r2SCAN gives Li4Ge2Se5S (P1) (remark: doubtful: it includes the strain energy of another functional's geometry) an excess enthalpy over a mechanical mixture of Cc Li2GeS3 and Cc Li2GeSe3 of 11.07 meV/atom.
LDA predicts that a neutral boron vacancy defect (Vac_B) (site 1 of 3) in tetragonal LaB12Pb (P4/mmm, no. 123) (28 atoms/cell) has an average DOS within approximately ±0.4 eV of the Fermi level of 0.149 states/eV per atom.
rVV10 predicts that arsenic substituting for sulfur (As_S) (site 4 of 4) in monoclinic MoWS2Te2 (Pm, no. 6) (dopant: As, 12.5%) (remark: doubtful: the average over energy may be far from the value at the Fermi level itself, and can even change the other way) has an average DOS within approximately ±0.4 eV of the Fermi level of 0.320 states/eV per atom.
r2SCAN+D3(BJ) predicts that W2Mo3S3Se7 (Cm) has a lattice parameter along the a axis of 12.99 Å, a unit-cell parameter b of 3.262 Å, a unit-cell parameter c of 14.72 Å, a density of 7.310 g/cm^3, a ⟨dNN⟩ of 2.465 Å and a conventional unit cell angle β of 108.2 degrees.